Calculated properties

According to r²SCAN+D4, YAsS [No. 12] has a density of 5.27 g/cm³, an energy above competing phases of 7 meV/atom and a states at Fermi level of 0.01 per eV per atom.
At the HSE06 level, Sn₄Ga₂Sr [No. 8] shows a density of 5.58 g/cm³ and an energy above competing phases of 31 meV/atom.
According to r²SCAN+rVV10, HgLaI₃Br₂ [No. 6] has a density of 5.27 g/cm³, an energy above competing phases of 40 meV/atom and a cohesive energy of 3.07 eV/atom.
At the r2SCAN level, TlSeH [No. 129] shows a density of 6.40 g/cm³, an energy above competing phases of 60 meV/atom and a cohesive energy of 2.51 eV/atom.